First-principles data

According to LDA, HfRh2Co (P4/mmm) (remark: doubtful: it relaxed to a cell whose proportions differ from the given one's by over 8%) has a formation enthalpy of -0.6 eV atom⁻¹.
At the WC level, intermetallic Ca2AgY (P4mm) shows a formation enthalpy of -0.1 eV atom⁻¹.
At the r2SCAN level, strontium calcium magnesium oxide (SrCa2MgO4) (Cmmm) shows a formation enthalpy of -3.0 eV atom⁻¹.
According to PBEsol, fluorite-type barium dichloride has a formation enthalpy of -2.6 eV atom⁻¹. As measured, BaCl2 (Pnma) has a formation enthalpy of -860.1 kJ/mol (298.15 K).
At the PBEsol+D3(BJ) level, sodium aluminum telluride (NaAlTe2) (P-4m2) shows a formation enthalpy of -0.5 eV atom⁻¹.
According to PET-OMat-S (machine-learned potential), intermetallic Ta8Ga (I4/mmm) has a formation enthalpy of 0.0 eV atom⁻¹.
At the PBEsol level, KGeAs (P3m1) shows a formation enthalpy of -0.3 eV atom⁻¹.
At the HSE06 level, gallium aluminum selenide (GaAlSe3) (R32) (remark: doubtful: it includes the strain energy of another functional's geometry) shows a formation enthalpy of -0.7 eV atom⁻¹.
At the HSE06 level, intermetallic ZrNb2Al2 (P4/mbm) shows a formation enthalpy of -0.4 eV atom⁻¹.
At the HSE06 level, zinc silver silicide (Zn5AgSi) (P4/mmm) shows a formation enthalpy of 0.1 eV atom⁻¹.
According to MACE-MPA-0 (machine-learned potential), hafnium nitride (Hf4N) (Pm-3m) has a formation enthalpy of -0.7 eV atom⁻¹.
At the MS0 level, YAu4CuGa2 (P4/mmm) (remark: doubtful: it includes the strain energy of another functional's geometry) shows a formation enthalpy of -0.4 eV atom⁻¹.
At the r2SCAN level, K2MgCdP2 (P-4m2) shows a formation enthalpy of -0.6 eV atom⁻¹.
According to PBEsol, intermetallic Eu2Cu2In (Immm) has a formation enthalpy of -0.3 eV atom⁻¹.
At the vdW-DF3-opt2 level, Ti2ZrRh (P4/mmm) shows a formation enthalpy of -0.4 eV atom⁻¹.
According to PBEsol, barium gold tin arsenide (Ba2Au2SnAs) (P-6m2) has a formation enthalpy of -0.8 eV atom⁻¹.